Sc2Zr3Si4 [P21/c] was studied in r2SCAN, where its net magnetic moment μ equals 0.00 μB per atom.
RbNa2ScF6 [P21] was studied in r2SCAN, where its net magnetic moment μ equals 0.00 μB per atom.
Within r2SCAN+U+rVV10, FeWCl6 [Cm] is found to have a net magnetic moment μ of 0.50 μB per atom.
Within HSE06, LuAgCu4S4 [Pc] is found to have a net magnetic moment μ of 0.00 μB per atom.
Within r2SCAN, Sr2AsF [R-3m] is found to have a net magnetic moment μ of 0.00 μB per atom.
Within r2SCAN, LuTiO3 [P6_3/mmc] (remark: the magnetic order is undecided) is found to have a net magnetic moment μ of 0.11 μB per atom.
Within r2SCAN, K2CdSn4 [I-42m] is found to have a net magnetic moment μ of 0.00 μB per atom.
Within r2SCAN+rVV10, ottemannite Sn2S3 [Pnma] is found to have a net magnetic moment μ of 0.00 μB per atom.
Within r2SCAN, GeSi2O6 [P4/mmm] is found to have a net magnetic moment μ of 0.00 μB per atom.
SrFe2OSe2 [Pmmn] was studied in r2SCAN, where its net magnetic moment μ equals 0.00 μB per atom.
CsMn2SnO6 [Pm] was studied in PBE, where its net magnetic moment μ equals 0.00 μB per atom.
Within PBEsol, Fe2VAl [P4/mmm] is found to have a net magnetic moment μ of 0.00 μB per atom.
TlBaBr3 [Pnma] was studied in r2SCAN+rVV10, where its net magnetic moment μ equals 0.00 μB per atom.
Sr2ZnSb2 [Ibam] was studied in PBE, where its net magnetic moment μ equals 0.00 μB per atom.
Within r2SCAN, half-Heusler VCoSn is found to have a net magnetic moment μ of 0.00 μB per atom.
Within r2SCANh, Li2CaSiS4 [I-42m] is found to have a net magnetic moment μ of 0.00 μB per atom.
Within PBE, V2B3 [Cmcm] is found to have a net magnetic moment μ of 0.00 μB per atom.
MoSi2-type Ti2Pd [I4/mmm] was studied in r2SCAN, where its net magnetic moment μ equals 0.00 μB per atom.
KDy2NiO5 [C2/m] was studied in r2SCAN (remark: 4f moments left out), where its net magnetic moment μ equals 0.08 μB per atom.
Within r2SCAN0, Rb2LiAlF6 [R-3m] is found to have a net magnetic moment μ of 0.00 μB per atom.
TlGaSe2 [I4/mcm] was studied in HSE06, where its net magnetic moment μ equals 0.00 μB per atom.
RbReF6 [R-3m] was studied in r2SCAN, where its net magnetic moment μ equals 0.25 μB per atom.
Within r2SCAN+rVV10, VMnNi2Sb2 [R3m] is found to have a net magnetic moment μ of 1.00 μB per atom.
Within r2SCAN+rVV10, RbCd3As3 [Pm-3n] is found to have a net magnetic moment μ of 0.00 μB per atom.